Simulation summary

Formula & Space group & System & Functional & Remark & Result \\
\hline
2H-AlN & - & Zn in an interstitial position, charge state +2 & HSE06 & - & nearest-neighbor Zn–N distance 1.89 Å; bond-stretching force constant k between Zn and its nearest N neighbor 12.8 eV/Å²; zinc–nitrogen separation for the 2nd to 3rd closest neighbouring nitrogen atoms 2.19 Å; Zn–N stretching force constant for the 2nd to 3rd nearest N atoms 1.0 eV/Å²; interatomic distance r between Zn and its 4th–5th closest N atoms 2.24 Å; Zn–N stretching force constant for the 4th to 5th nearest N atoms 0.4 eV/Å² \\
BN & F-43m & Zn on B's site, charge +1, 2 unpaired electrons & r²SCAN & rough, as its spin state depends on the k-points & nearest-neighbor Zn–N distance 1.79 Å; d(Zn–N) for the 2nd–4th nearest N atoms 1.83 Å \\
beta-Si$_{3}$N$_{4}$ & - & Zn in an interstitial position, charge state +2 & r²SCAN & - & Zn–N interatomic distance (3 closest N neighbours) 2.20 Å \\